r²SCAN run on PdCuSn [No. 62] finished: formation enthalpy = -0.2 eV atom⁻¹